{"compound": "amorphous Si₃N₄ surface with 4.3 NH₂ nm⁻² and 4.3 NH nm⁻²", "system": "reaction Ru(dmbd)(CO)3 → Ru(dmbd)(CO)2* + CO (Ru(dmbd)(CO)3 = tricarbonyl(2,3-dimethylbutadiene)ruthenium) at a full inhibitor layer of acetylacetone (enol) (bound by Hacac + NH2* → C5H7O2* + NH3; 3.4 per nm²), less one molecule per cell,, A = 1.16 nm², P = 10 Pa", "method": "transition-state theory on HSE06-D3(BJ)//r2SCAN+rVV10", "remark": "not checked against measurements; a higher saddle may lie on the way; a spectator ligand has slipped on or left its metal; from a constrained structure, not a true saddle; its edge-sharing tetrahedra may be unusually reactive; one patch of a glass that a learned potential made; the constraint may raise the top; the slab has a lower form; the true top may be higher; with estimated vibrations", "lg(r_net / s⁻¹) per site, competing pathways excluded, T = 150 °C": -37.7, "lg(r_net / s⁻¹) per site, competing pathways excluded, T = 250 °C": -30.6, "lg(r_net / s⁻¹) per site, competing pathways excluded, T = 350 °C": -25.7}
{"compound": "amorphous SiO₂ with 4.1 OH/nm²", "system": "reaction O-H* + Hf(OtBu)4 → O-Hf(OtBu)3* + tBuOH (Hf(OtBu)4 = tetrakis(tert-butoxo)hafnium) at a full inhibitor layer of bis(dimethylamino)dimethylsilane (bound by SiMe2(NMe2)2 + H* → SiC4H12N* + C2H7N; 2.1 per nm²), A = 1.45 nm², P = 10 Pa", "method": "transition-state theory on r2SCAN+rVV10", "remark": "not checked against measurements; crowded by its periodic images; one patch of a glass that a learned potential made; the slab has a lower form; with estimated vibrations", "lg(r_net / s⁻¹) per site, competing pathways excluded, T = 150 °C": -14.2, "lg(r_net / s⁻¹) per site, competing pathways excluded, T = 250 °C": -12.7, "lg(r_net / s⁻¹) per site, competing pathways excluded, T = 350 °C": -11.7}
{"compound": "amorphous HfO2 with 6.7 OH per nm²", "system": "reaction O-H* + HfCpCl3 → O-Hf(C5H5)Cl2* + HCl (HfCpCl3 = trichloro(cyclopentadienyl)hafnium) at a full inhibitor layer of (dimethylamino)trimethylsilane (bound by SiMe3(NMe2) + H* → SiC3H9* + C2H7N; 2.5 per nm²), 1.19 nm² cell, gas at 10 Pa", "method": "transition-state theory on optB88-vdW//r2SCAN+rVV10", "remark": "not checked against measurements; from a constrained structure, not a true saddle; one patch of a glass that a learned potential made; with estimated vibrations", "lg(r_net / s⁻¹) per site, competing pathways excluded, T = 150 °C": -10.0, "lg(r_net / s⁻¹) per site, competing pathways excluded, T = 250 °C": -8.7, "lg(r_net / s⁻¹) per site, competing pathways excluded, T = 350 °C": -7.7}
{"compound": "clean W(110) surface", "system": "reaction Mo(CO)6 → Mo(CO)5* + CO* at a full inhibitor layer of trimethylamine (bound by NMe3 → C3H8N* + ½ H2; 3.4 per nm²), less one molecule per cell,, A = 1.48 nm², P = 10 Pa", "method": "transition-state theory on rev-vdW-DF2//r2SCAN+rVV10", "remark": "not checked against measurements; an upper limit; the inhibitors move aside, over an unknown barrier; with estimated vibrations", "lg(r_net / s⁻¹) per site, competing pathways excluded, T = 150 °C": 4.2, "lg(r_net / s⁻¹) per site, competing pathways excluded, T = 250 °C": 4.2, "lg(r_net / s⁻¹) per site, competing pathways excluded, T = 350 °C": 4.1}
{"compound": "clean Cu(111) surface", "system": "reaction SiMe2(tBu)(NMe2) → SiMe2(tBu)* + NMe2* (SiMe2(tBu)(NMe2) = (tert-butyl)(dimethylamino)dimethylsilane), A = 0.88 nm², P = 10 Pa", "method": "transition-state theory on optB88-vdW//r2SCAN+rVV10", "remark": "r2SCAN+rVV10 missed its lab check on sticking probabilities; the product can fall back, so it assumes a further step that takes 1 s; with estimated vibrations", "lg(r_net / s⁻¹) per site, competing pathways excluded, T = 150 °C": -16.4, "lg(r_net / s⁻¹) per site, competing pathways excluded, T = 250 °C": -13.7, "lg(r_net / s⁻¹) per site, competing pathways excluded, T = 350 °C": -13.2, "lg(r_net / s⁻¹) per site, competing pathways excluded, T = 450 °C": -13.4}
{"compound": "clean Mo(110) surface", "system": "reaction MoO2Cl2 → MoO2Cl* + Cl* at a full inhibitor layer of hexanethiol (bound by HexSH → C6H13* + S* + ½ H2; 2.6 per nm²), A = 1.54 nm², P = 10 Pa", "method": "transition-state theory on optB88-vdW//r2SCAN+rVV10", "remark": "not checked against measurements; a higher saddle may lie on the way; from a constrained structure, not a true saddle; the inhibitors move aside, over an unknown barrier; the product can fall back, so it assumes a further step that takes 1 s; with estimated vibrations", "lg(r_net / s⁻¹) per site, competing pathways excluded, T = 250 °C": 0.8, "lg(r_net / s⁻¹) per site, competing pathways excluded, T = 400 °C": 0.6, "lg(r_net / s⁻¹) per site, competing pathways excluded, T = 550 °C": -0.4}
{"compound": "amorphous Al₂O₃ with 7.2 OH/nm²", "system": "reaction O-H* + WCl5 → O-WCl4* + HCl at a full inhibitor layer of acetylacetone (enol) (bound by Hacac + OH* → C5H7O2* + H2O; 3.6 per nm²), A = 1.11 nm², P = 10 Pa", "method": "transition-state theory on HSE06-D3(BJ)//r2SCAN+rVV10", "remark": "not checked against measurements; a surface atom is drawn up, over an unknown barrier; an unconfirmed saddle; one patch of a glass that a learned potential made; the slab has a lower form; with estimated vibrations", "lg(r_net / s⁻¹) per site, competing pathways excluded, T = 250 °C": -9.7, "lg(r_net / s⁻¹) per site, competing pathways excluded, T = 400 °C": -7.7, "lg(r_net / s⁻¹) per site, competing pathways excluded, T = 550 °C": -6.4}
{"compound": "bare TiN(100) slab", "system": "reaction [CH3O]* + Ru(PhEt)(Et-chd) → [CH3O]Ru(PhEt)* + Et-chd (Ru(PhEt)(Et-chd) = (1-ethyl-1,4-cyclohexadiene)(ethylbenzene)ruthenium) at a full inhibitor layer of trimethoxy(propyl)silane (bound by Si(nPr)(OMe)3 → SiC5H13O2* + CH3O*; 1.7 per nm²), less one molecule per cell,, A = 1.78 nm², P = 10 Pa", "method": "transition-state theory on r2SCAN+rVV10", "remark": "not checked against measurements; a spectator ligand has slipped on or left its metal; from a constrained structure, not a true saddle; the separated products may be too high; with estimated vibrations", "lg(r_net / s⁻¹) per site, competing pathways excluded, T = 150 °C": -25.5, "lg(r_net / s⁻¹) per site, competing pathways excluded, T = 250 °C": -20.6, "lg(r_net / s⁻¹) per site, competing pathways excluded, T = 350 °C": -17.3}